Computed values

[PBEsol] amorphous SiO2 with 4.1 OH/nm², band of the rock of CH2 bonded to C and N (mixed with the rock of CH3 bonded to C; rock of CH3 bonded to N; the higher in wavenumber of 2 such; 2 modes per cell) at the reacting site before the step O-H* + O-Hf(NEtMe)3* → (O)2Hf(NEtMe)2* + HNEtMe (earlier: Hf(NEtMe)4 binds at O-H and loses NEtMe as HNEtMe), A_cell = 1.5 nm² (remark: not checked against measurements; one small patch, and a learned potential made the glass; rough, from few k-points): infrared intensity (per cell, summed over both in-plane directions) = 17 km/mol